First-principles data

According to r2SCAN+rVV10, the reaction Si2H6(g) → Si2H5* + H* (dissociative adsorption) at the two atoms of one dimer (bare Ge and bare Ge) on clean Ge(001)-(2×1) (cell cross-section 2.56 nm² parallel to the surface) has a length of the new Si-Ge bond in the product of 2.38 Å and a length of the new H-Ge bond in the product of 1.54 Å.

At the r2SCAN+rVV10 level, the reaction SiCl4 → SiCl3* + Cl* on clean p(2×2)-reconstructed Si₀.₅Ge₀.₅(100) surface with asymmetric dimers (cell footprint 1.22 nm²) (remark: one random arrangement of the alloy) shows a length of the new Si-Ge bond in the product of 2.36 Å and a length of the new Cl-Si bond in the product of 2.09 Å.